Calculated properties

Ir₂LaGeAs (P4/nmm) by DFT (r2SCAN) → mean Bader charge (La) 1.64 e, mean Bader charge (Ir) -0.91 e, mean Bader charge (Ge) 0.25 e, mean Bader charge (As) -0.07 e
Rh2SiBi (Pmc21) by DFT (r2SCAN) → resistivity times mean free path along worst axis 49.3 ×10⁻¹⁶ Ω m²
InAg₂La₈ (C2/m) by DFT (r2SCAN) → absorption of a small sphere in water (400 to 700 nm) 19 μm²/μm³, absorption of a small sphere in water (700 to 1350 nm) 4.1 μm²/μm³
CaCs₂Cl₄ (I4/mmm) by r2SCAN+rVV10 → electron mass (in the ab plane) 0.43 m_e, electron mass (along c) 0.50 m_e
Ag₂Rb₃Cl₅ (Immm) by r2SCAN+rVV10 → hole mass (along b) 0.54 m_e, hole mass (along a) 8.1 m_e, hole mass (along c) 42 m_e
La2YSn2 (P4/mbm) by DFT (r2SCAN) → net spin moment (with spin-orbit coupling) 0.69 μB per formula unit
Fr2RbIrF6 (Fm-3m) by DFT (r2SCAN) → field gradient Vzz (Fr) 0.00 ×10²¹ V/m², field gradient Vzz (Rb) 0.00 ×10²¹ V/m², field gradient Vzz (Ir) 0.00 ×10²¹ V/m², field gradient Vzz (F) 14.1 ×10²¹ V/m², field gradient's asymmetry (F) 0.00
Ca₃AsP (C2/c) by r2SCAN+rVV10 → field gradient Vzz (P) 2.07 ×10²¹ V/m², field gradient's asymmetry (P) 0.57
RuV₈Nb₃ (R3m) by DFT (r2SCAN) → field gradient Vzz (Ru) -1.21 ×10²¹ V/m², field gradient's asymmetry (Ru) 0.00, quadrupole coupling size (Ru) 13.5 MHz, highest NQR line (Ru) 4.04 MHz
NiBa₂H₄ (C2/c) by DFT (r2SCAN) → electrons per atom (filled shells, Ba 5p) 6.0, band centre from the valence band top (filled shells, Ba 5p) -13.80 eV, electrons per atom (filled shells, Ni 3d) 9.1, band centre from the valence band top (filled shells, Ni 3d) -1.10 eV, electrons per atom (filled shells, H 1s) 1.5, band centre from the valence band top (filled shells, H 1s) -4.16 eV
Zn₃Nd (Pnma) by DFT (r2SCAN) → shear modulus 34.5 GPa, Young's modulus 89.0 GPa, Poisson ratio 0.29, density 7.34 g/cm³, hydrostatic bulk modulus 69.4 GPa, universal anisotropy index 0.48
PtIrZrSc (F4̄3m) by DFT (r2SCAN) → plasma frequency 5.96 eV, rms Fermi velocity 5.88 ×10⁵ m/s, resistivity times mean free path 8.52 ×10⁻¹⁶ Ω m²